Simulation summary

Q: What does DFT (r2SCAN) give for LaAlZrO5 [P21/c]?
A: The density is 5.21 g/cm3, the signed distance to the hull of all other phases (positive above) is 139 meV per atom and the atomization energy per atom is 6.95 eV/atom.

Q: What does r2SCAN+rVV10 give for AgAuCF6 [P-1]?
A: The density is 5.87 g/cm3, the signed distance to the hull of all other phases (positive above) is 42 meV per atom, the atomization energy per atom is 3.77 eV/atom and the density of states at the Fermi level is 0.10 per eV per atom.

Q: What does r2SCAN+rVV10 give for Ti3NbAs5 [Cm]?
A: The density is 6.36 g/cm3, the signed distance to the hull of all other phases (positive above) is 42 meV per atom, the atomization energy per atom is 4.98 eV/atom and the density of states at the Fermi level is 0.59 per eV per atom.

Q: What does DFT (r2SCAN) give for Cr2Zn [P-3m1]?
A: The density is 6.93 g/cm3, the signed distance to the hull of all other phases (positive above) is 166 meV per atom, the atomization energy per atom is 2.71 eV/atom and the density of states at the Fermi level is 0.66 per eV per atom.